First-principles data

- monoclinic TiInCuTe3 in P2_1/m: r²SCAN+rVV10 real part ε1 of the complex permittivity for 633 nm light 8.7, imaginary permittivity ε″ at 633 nm 20
- trigonal Al2Ti4ON in P-3m1: DFT (r2SCAN) real part ε1 of the complex permittivity for 633 nm light 3.3, imaginary permittivity ε″ at 633 nm 20
- cubic Zn2V3C in P4_132: DFT (r2SCAN) real part ε1 of the complex permittivity for 633 nm light -0.08, imaginary permittivity ε″ at 633 nm 22
- cubic Pd4Ca3Ge4 in I-43m: DFT (r2SCAN) real part ε1 of the complex permittivity for 633 nm light -2.1, imaginary permittivity ε″ at 633 nm 16